Computed values

With r2SCAN, we obtain for CoAuCu (space group P3m1, #156) (+1% isotropic strain within the (11-20) plane) a unit-cell edge length a of 2.725 Å, a cell length c of 6.560 Å, a mass per unit volume of 12.69 g/cm3, a ⟨d$_{NN}$⟩ of 2.579 Å, a d$_{min}$(Cu–first shell) of 2.525 Å and a longest Cu–X distance (X = first-shell neighbor) of 2.789 Å.